Simulation summary

RbLiPbCl6 in P312, no. 149, (11-20) face, 13.2 Å thick layer
functional: PBEsol
theoretical band gap Eg: 0.3 eV

HfSnSSe3 in Pm, sheet, 2 layers
functional: rVV10
theoretical band gap Eg: 0.0 eV